Relaxed structures from a DFT study of N on As's site at the As core of the perfect 60° dislocation in GaAs (F-43m)

They can include metastable forms and reference structures, such as a clean host or a free molecule. Learned potentials proposed many of the starting structures, and made any amorphous part.

The defect in the dipole's cell (As287Ga288N), relaxed in r2SCAN:
576
Lattice="18.9511 -19.7375 -0.8986 22.6495 19.7375 0.508 0 0 16.0337" pbc="T T T"
As 24.815 -0.432 -0.224
As 23.01 -3.708 0.015
Ga 18.32 -2.885 -0.001
Ga 25.316 -2.869 0.017
Ga 23.178 -6.171 0.143
As 16.082 -3.747 0.082
As 20.655 -16.858 0.207
Ga 23.034 -16.023 0.204
As 23.191 -13.556 0.236
As 25.607 -10.272 0.233
Ga 20.926 -9.451 0.223
As 20.871 -6.991 0.163
As 27.958 -6.918 0.21
Ga 16.26 -6.186 0.22
As 30.338 -3.432 0.192
Ga 16.127 -16.034 0.266
As 16.276 -13.579 0.325
Ga 25.554 -12.763 0.255
Ga 18.581 -12.739 0.265
As 18.623 -10.284 0.265
Ga 27.952 -9.437 0.275
Ga 30.301 -5.99 0.275
Ga 11.566 -2.842 0.298
Ga 14.066 -9.474 0.386
As 14.006 -7.051 0.389
As 11.784 -10.289 0.509
Ga 32.882 -2.737 0.495
Ga 9.497 -6.352 0.617
As 7.179 -7.031 0.722
As 9.481 -3.962 0.747
As 40.451 -0.436 0.66
As 33.511 -0.316 0.735
Ga 35.925 0.445 0.692
As 36.465 2.87 0.836
Ga 5.214 -2.842 0.864
As 5.85 -0.436 1.031
Ga 1.23 0.441 1.042
Ga 32.137 3.97 1.007
Ga 34.444 7.043 0.959
Ga 8.328 0.338 1.063
As 29.901 3.109 1.144
As 32.13 6.359 1.059
As 8.831 2.775 1.158
Ga 27.562 7.081 1.24
Ga 29.82 10.295 1.162
Ga 11.333 3.476 1.294
As 11.31 6.014 1.262
Ga 13.648 6.917 1.331
As 13.656 9.44 1.278
As 27.528 9.503 1.257
Ga 25.344 13.595 1.335
Ga 25.439 3.745 1.414
As 18.391 6.14 1.411
As 25.312 6.191 1.354
Ga 20.699 6.976 1.405
As 20.666 9.439 1.377
Ga 16 10.267 1.35
Ga 22.972 10.282 1.35
As 23.037 12.74 1.378
As 16.066 12.757 1.355
Ga 18.428 13.556 1.396
As 25.536 16.049 1.412
As 14.338 -0.57 1.518
As 16.223 2.817 1.47
As 23.203 2.861 1.507
Ga 18.531 3.673 1.493
As 18.631 16.021 1.457
Ga 21.009 16.865 1.463
Ga 16.59 0.366 1.634
Ga 23.607 0.421 1.735
As 21.349 -0.441 1.751
As 28.271 -0.355 1.779
As 19.51 -3.717 2.024
Ga 21.786 -2.882 1.987
As 26.602 -3.654 2.066
Ga 14.906 -2.928 2.071
Ga 28.948 -2.768 2.124
Ga 30.27 0.904 2.072
Ga 19.544 -16.021 2.219
Ga 22.041 -12.733 2.242
As 22.093 -10.267 2.229
Ga 24.422 -9.451 2.228
As 17.416 -7.011 2.223
As 24.387 -6.975 2.164
Ga 19.694 -6.171 2.159
Ga 26.715 -6.135 2.189
As 17.207 -16.881 2.256
As 19.712 -13.563 2.261
Ga 15.181 -12.727 2.344
As 29.117 -10.313 2.3
Ga 17.482 -9.457 2.273
As 31.478 -6.885 2.31
As 12.686 -3.766 2.311
As 15.198 -10.292 2.372
Ga 12.839 -6.198 2.375
Ga 10.64 -9.519 2.535
Ga 33.857 -6.122 2.454
As 34.021 -3.636 2.505
As 10.613 -7.12 2.596
Ga 36.461 -2.862 2.568
As 36.985 -0.431 2.684
Ga 39.372 0.421 2.673
Ga 6.082 -6.2 2.751
Ga 8.472 -3.083 2.794
Ga 32.577 0.731 2.783
As 6.171 -3.768 2.855
Ga 35.465 3.79 2.861
As 35.54 6.212 2.942
As 2.331 -0.414 3.026
Ga 4.734 0.429 3.035
As 33.173 3.087 2.979
As 9.113 -0.728 3.105
As 5.217 2.868 3.104
Ga 30.994 7.119 3.086
As 30.965 9.521 3.143
Ga 7.651 3.632 3.154
Ga 28.757 3.905 3.166
As 7.759 6.121 3.169
As 28.716 6.313 3.227
Ga 10.136 6.897 3.247
As 12.661 2.706 3.325
As 24.112 9.457 3.347
Ga 12.488 10.319 3.262
Ga 26.394 10.309 3.276
As 26.433 12.745 3.324
As 26.593 2.915 3.424
Ga 14.976 3.636 3.437
As 14.874 6.122 3.361
As 21.875 6.158 3.413
Ga 17.201 6.965 3.403
Ga 24.155 7.007 3.361
As 17.179 9.444 3.364
Ga 19.508 10.264 3.381
As 19.578 12.731 3.397
Ga 21.909 13.567 3.391
Ga 24.457 16.895 3.428
Ga 13.161 0.232 3.462
As 19.75 2.855 3.523
Ga 22.026 3.701 3.494
As 22.116 16.025 3.454
As 17.855 -0.448 3.698
Ga 20.124 0.406 3.703
Ga 27.037 0.499 3.73
As 24.815 -0.432 3.783
As 23.01 -3.707 4.022
Ga 18.317 -2.877 4
Ga 25.316 -2.869 4.025
As 16.083 -3.757 4.085
As 20.655 -16.858 4.214
Ga 23.032 -16.027 4.213
As 23.192 -13.559 4.245
As 25.606 -10.27 4.244
Ga 20.927 -9.452 4.231
As 20.871 -6.992 4.171
As 27.958 -6.916 4.219
Ga 16.259 -6.194 4.225
Ga 23.178 -6.171 4.152
As 30.338 -3.431 4.2
Ga 16.128 -16.035 4.274
As 16.277 -13.58 4.332
Ga 25.553 -12.761 4.267
Ga 18.582 -12.74 4.273
As 18.623 -10.284 4.273
Ga 27.953 -9.436 4.285
Ga 30.301 -5.989 4.284
Ga 14.059 -9.456 4.377
As 13.991 -7.026 4.363
Ga 11.658 -3.021 4.409
As 11.167 -0.646 4.435
As 11.784 -10.287 4.516
Ga 32.883 -2.736 4.503
Ga 9.473 -6.366 4.626
As 7.162 -7.048 4.731
As 40.458 -0.436 4.662
As 33.512 -0.316 4.744
Ga 35.927 0.445 4.701
As 9.481 -3.984 4.751
As 36.465 2.869 4.845
Ga 5.179 -2.854 4.883
Ga 1.24 0.44 5.038
Ga 32.137 3.972 5.015
Ga 34.444 7.045 4.967
As 5.739 -0.44 5.073
Ga 8.159 0.341 5.066
As 32.13 6.361 5.067
As 8.83 2.753 5.155
As 29.901 3.11 5.153
Ga 27.558 7.075 5.248
Ga 29.813 10.282 5.17
Ga 11.361 3.457 5.29
As 11.315 6.007 5.269
Ga 13.65 6.927 5.342
As 13.658 9.448 5.288
As 27.521 9.496 5.265
Ga 25.337 13.591 5.346
Ga 25.437 3.743 5.422
As 18.402 6.154 5.42
As 25.308 6.188 5.362
Ga 20.708 6.984 5.414
As 20.669 9.445 5.386
Ga 16.003 10.274 5.359
Ga 22.974 10.283 5.359
As 23.032 12.74 5.387
As 16.068 12.762 5.363
Ga 18.43 13.559 5.404
As 25.512 16.043 5.424
As 16.248 2.837 5.479
As 23.2 2.861 5.514
Ga 18.548 3.689 5.505
As 18.634 16.023 5.464
Ga 21.013 16.866 5.468
As 14.453 -0.537 5.574
Ga 16.68 0.389 5.682
Ga 23.603 0.421 5.74
As 21.344 -0.44 5.753
As 28.268 -0.354 5.789
As 19.508 -3.715 6.026
Ga 21.784 -2.88 5.993
As 26.6 -3.654 6.075
Ga 14.934 -2.93 6.079
Ga 28.947 -2.768 6.133
Ga 30.268 0.905 6.081
Ga 19.545 -16.024 6.229
As 22.093 -10.269 6.238
Ga 24.422 -9.452 6.238
As 17.415 -7.013 6.23
As 24.386 -6.975 6.173
Ga 19.692 -6.169 6.164
Ga 26.714 -6.134 6.199
As 17.208 -16.882 6.265
As 19.712 -13.565 6.27
Ga 15.179 -12.721 6.346
Ga 22.042 -12.735 6.251
As 29.118 -10.316 6.308
Ga 17.481 -9.458 6.281
As 31.478 -6.883 6.319
As 15.193 -10.284 6.367
Ga 12.872 -6.267 6.409
As 12.754 -3.857 6.393
Ga 10.637 -9.521 6.543
Ga 33.858 -6.12 6.464
As 34.023 -3.635 6.514
As 10.614 -7.123 6.6
Ga 36.464 -2.86 6.576
As 36.991 -0.431 6.692
Ga 39.381 0.42 6.68
Ga 6.075 -6.208 6.76
Ga 8.467 -3.093 6.794
Ga 32.576 0.731 6.791
As 6.165 -3.777 6.859
Ga 35.465 3.79 6.869
As 35.54 6.212 6.949
As 2.292 -0.415 7.048
As 33.172 3.087 6.987
As 9.063 -0.727 7.093
Ga 4.667 0.438 7.074
As 5.212 2.866 7.115
Ga 30.993 7.115 7.095
Ga 7.657 3.623 7.154
Ga 28.755 3.903 7.175
As 7.761 6.114 7.176
As 28.714 6.31 7.235
As 30.963 9.517 7.152
As 12.667 2.707 7.332
Ga 10.139 6.892 7.252
Ga 12.488 10.322 7.272
Ga 26.393 10.306 7.286
As 26.427 12.742 7.334
As 26.59 2.915 7.433
Ga 14.986 3.638 7.442
As 14.876 6.125 7.369
As 21.878 6.161 7.423
Ga 17.203 6.968 7.411
Ga 24.157 7.008 7.371
As 17.179 9.446 7.373
As 24.111 9.457 7.356
Ga 19.509 10.265 7.39
As 19.575 12.731 7.407
Ga 21.905 13.566 7.401
Ga 24.443 16.89 7.445
Ga 13.147 0.238 7.455
As 19.758 2.859 7.535
Ga 22.031 3.705 7.505
As 22.106 16.024 7.466
As 17.898 -0.445 7.734
Ga 20.154 0.412 7.727
Ga 27.03 0.498 7.739
As 24.806 -0.431 7.793
As 23.006 -3.705 8.03
Ga 18.335 -2.88 8.014
Ga 25.313 -2.867 8.033
As 16.101 -3.754 8.1
As 20.654 -16.859 8.227
Ga 23.032 -16.028 8.226
Ga 20.925 -9.451 8.239
As 20.868 -6.989 8.178
As 27.958 -6.919 8.228
Ga 16.267 -6.194 8.236
Ga 23.175 -6.169 8.16
As 30.338 -3.432 8.209
Ga 16.128 -16.032 8.281
As 16.274 -13.576 8.337
As 23.192 -13.56 8.255
Ga 25.556 -12.769 8.277
Ga 18.58 -12.74 8.281
As 18.621 -10.284 8.281
As 25.607 -10.276 8.253
Ga 27.953 -9.44 8.294
Ga 30.301 -5.99 8.293
Ga 14.07 -9.484 8.395
As 14.014 -7.064 8.394
Ga 11.647 -3.024 8.416
As 11.141 -0.651 8.409
As 11.784 -10.29 8.524
Ga 32.883 -2.737 8.512
Ga 9.475 -6.373 8.631
As 7.162 -7.052 8.739
As 40.452 -0.436 8.681
Ga 35.929 0.445 8.707
As 9.474 -3.992 8.754
As 33.513 -0.316 8.751
Ga 5.179 -2.859 8.89
As 36.465 2.87 8.853
Ga 32.136 3.97 9.023
Ga 34.443 7.043 8.975
As 5.72 -0.442 9.083
Ga 8.136 0.329 9.072
Ga 1.23 0.44 9.068
As 32.129 6.358 9.075
As 8.826 2.74 9.161
As 29.9 3.108 9.16
Ga 29.812 10.279 9.179
Ga 11.359 3.446 9.3
As 11.315 6 9.277
Ga 13.649 6.924 9.35
Ga 27.557 7.073 9.258
As 13.657 9.446 9.297
As 27.52 9.493 9.274
Ga 25.436 3.742 9.433
As 18.4 6.153 9.428
As 25.308 6.187 9.372
Ga 20.706 6.982 9.423
As 20.667 9.444 9.395
Ga 16.002 10.273 9.369
Ga 22.972 10.281 9.369
As 23.029 12.738 9.397
As 16.067 12.761 9.373
Ga 18.429 13.558 9.415
Ga 25.333 13.589 9.356
As 25.51 16.041 9.434
As 16.244 2.834 9.489
As 23.199 2.86 9.527
Ga 18.544 3.687 9.514
As 18.631 16.022 9.475
Ga 21.009 16.866 9.483
As 14.447 -0.543 9.578
Ga 16.672 0.385 9.691
As 21.342 -0.439 9.782
As 28.268 -0.355 9.795
Ga 23.602 0.421 9.759
As 19.514 -3.715 10.044
Ga 21.788 -2.879 10.007
As 26.599 -3.654 10.082
Ga 14.937 -2.929 10.086
Ga 28.946 -2.769 10.14
Ga 30.268 0.903 10.09
Ga 19.543 -16.022 10.239
As 22.091 -10.267 10.245
Ga 24.421 -9.452 10.244
As 17.417 -7.012 10.244
As 24.385 -6.975 10.18
Ga 19.694 -6.17 10.177
Ga 26.713 -6.135 10.206
As 17.206 -16.879 10.274
As 19.71 -13.563 10.278
Ga 22.04 -12.733 10.258
As 29.118 -10.322 10.317
Ga 17.482 -9.458 10.291
As 31.477 -6.888 10.329
Ga 15.182 -12.729 10.36
As 15.198 -10.295 10.387
Ga 12.873 -6.274 10.415
As 12.759 -3.865 10.389
Ga 33.856 -6.123 10.474
As 34.021 -3.637 10.523
Ga 10.638 -9.523 10.552
As 10.615 -7.126 10.608
Ga 36.461 -2.862 10.587
As 36.985 -0.431 10.702
Ga 39.372 0.422 10.693
Ga 6.074 -6.208 10.767
Ga 8.465 -3.102 10.8
Ga 32.576 0.729 10.797
As 6.162 -3.778 10.869
Ga 35.464 3.789 10.877
As 33.172 3.086 10.996
As 35.539 6.212 10.958
As 9.056 -0.738 11.095
As 2.311 -0.416 11.069
Ga 4.707 0.427 11.114
As 5.213 2.862 11.128
Ga 30.994 7.115 11.104
Ga 7.655 3.605 11.162
Ga 28.757 3.903 11.183
As 7.762 6.102 11.187
As 28.715 6.31 11.244
As 30.963 9.515 11.16
Ga 10.139 6.883 11.261
Ga 12.487 10.316 11.282
Ga 26.391 10.304 11.294
As 26.426 12.739 11.342
As 12.658 2.699 11.351
As 26.592 2.914 11.442
Ga 14.972 3.635 11.448
As 14.872 6.122 11.378
As 21.873 6.157 11.433
Ga 17.199 6.964 11.419
Ga 24.153 7.005 11.381
As 17.177 9.442 11.382
As 24.109 9.454 11.365
Ga 19.507 10.263 11.4
As 19.575 12.729 11.417
Ga 21.906 13.565 11.412
Ga 13.182 0.235 11.483
As 19.746 2.855 11.547
Ga 22.024 3.7 11.516
As 22.109 16.024 11.477
Ga 24.448 16.892 11.458
Ga 20.122 0.408 11.748
Ga 27.036 0.498 11.748
As 17.852 -0.447 11.765
As 24.814 -0.432 11.803
As 23.01 -3.707 12.041
Ga 18.328 -2.878 12.025
Ga 25.316 -2.869 12.043
As 16.094 -3.752 12.111
As 20.654 -16.858 12.235
Ga 23.033 -16.024 12.234
Ga 20.926 -9.451 12.248
As 20.871 -6.991 12.189
As 27.957 -6.918 12.234
Ga 16.263 -6.192 12.248
Ga 23.177 -6.17 12.168
As 30.337 -3.432 12.216
Ga 16.127 -16.034 12.292
As 23.19 -13.557 12.262
Ga 25.554 -12.766 12.28
Ga 18.58 -12.739 12.29
As 18.621 -10.283 12.291
As 25.606 -10.274 12.258
Ga 27.952 -9.438 12.299
Ga 30.3 -5.99 12.3
As 16.276 -13.579 12.351
Ga 14.068 -9.48 12.408
As 14.009 -7.058 12.409
Ga 11.665 -3.049 12.416
As 11.156 -0.678 12.36
As 11.784 -10.289 12.534
Ga 32.881 -2.737 12.52
Ga 9.476 -6.374 12.64
As 7.164 -7.051 12.745
As 40.45 -0.435 12.689
Ga 35.924 0.445 12.717
As 9.483 -3.992 12.759
As 33.51 -0.316 12.76
Ga 5.185 -2.845 12.9
As 36.464 2.869 12.862
Ga 32.137 3.97 13.032
Ga 34.444 7.043 12.984
As 5.805 -0.451 13.114
Ga 1.229 0.44 13.075
As 32.13 6.359 13.085
Ga 8.312 0.279 13.17
As 8.832 2.734 13.176
As 29.901 3.109 13.17
Ga 29.813 10.279 13.187
Ga 11.326 3.431 13.315
As 11.312 5.989 13.288
Ga 27.558 7.074 13.266
As 13.654 9.436 13.307
As 27.521 9.494 13.282
Ga 25.437 3.742 13.44
As 18.39 6.142 13.438
As 25.308 6.187 13.38
Ga 13.642 6.909 13.362
Ga 20.699 6.976 13.433
As 20.664 9.438 13.404
Ga 15.998 10.265 13.379
Ga 22.97 10.279 13.378
As 23.032 12.736 13.406
As 16.065 12.756 13.382
Ga 18.427 13.555 13.424
Ga 25.338 13.589 13.365
As 25.519 16.041 13.444
As 16.22 2.82 13.498
As 23.201 2.859 13.533
Ga 18.528 3.675 13.528
As 18.631 16.02 13.484
Ga 21.009 16.865 13.492
As 14.331 -0.535 13.677
Ga 16.592 0.37 13.726
As 21.347 -0.442 13.783
As 28.271 -0.355 13.805
Ga 23.605 0.42 13.763
Ga 21.786 -2.882 14.015
As 19.511 -3.717 14.052
As 26.601 -3.655 14.092
Ga 14.915 -2.919 14.086
Ga 28.947 -2.769 14.149
Ga 30.269 0.904 14.1
Ga 19.543 -16.021 14.246
As 24.387 -6.975 14.188
Ga 19.694 -6.171 14.184
Ga 26.714 -6.135 14.214
As 17.206 -16.881 14.283
As 19.711 -13.562 14.287
Ga 22.04 -12.732 14.266
As 22.092 -10.267 14.254
As 29.117 -10.316 14.324
Ga 17.481 -9.457 14.301
Ga 24.422 -9.452 14.252
As 17.416 -7.011 14.253
As 31.477 -6.886 14.336
Ga 15.181 -12.726 14.37
As 15.196 -10.291 14.399
Ga 12.87 -6.267 14.434
As 12.746 -3.859 14.415
Ga 33.856 -6.122 14.48
As 34.02 -3.636 14.531
Ga 10.637 -9.522 14.562
As 10.615 -7.124 14.617
Ga 36.46 -2.861 14.594
As 36.984 -0.431 14.71
Ga 39.371 0.421 14.701
Ga 6.095 -6.19 14.775
Ga 8.508 -3.063 14.805
Ga 32.576 0.73 14.808
As 6.2 -3.754 14.867
Ga 35.465 3.79 14.886
As 33.172 3.087 15.005
As 35.54 6.212 14.967
As 2.313 -0.416 15.071
Ga 4.707 0.427 15.091
As 5.216 2.864 15.132
Ga 30.994 7.116 15.113
As 9.407 -0.766 15.21
Ga 7.658 3.621 15.168
Ga 28.757 3.903 15.192
As 7.76 6.113 15.191
As 30.963 9.517 15.17
As 28.715 6.311 15.252
Ga 10.137 6.892 15.263
Ga 12.487 10.319 15.287
Ga 26.399 10.313 15.303
As 12.546 2.58 15.375
As 14.838 6.055 15.387
As 21.876 6.158 15.44
Ga 17.173 6.928 15.428
Ga 24.156 7.009 15.388
As 17.164 9.417 15.39
As 24.115 9.459 15.373
Ga 19.496 10.249 15.408
As 19.571 12.719 15.424
As 26.443 12.751 15.35
Ga 21.903 13.56 15.419
Ga 12.754 0.043 15.526
As 26.593 2.915 15.45
Ga 14.912 3.537 15.463
Ga 22.027 3.702 15.522
As 22.11 16.021 15.484
Ga 24.45 16.891 15.463
As 19.751 2.854 15.551
As 17.871 -0.453 15.746
Ga 20.134 0.407 15.743
N 11.183 -1.015 15.813
Ga 27.036 0.498 15.755
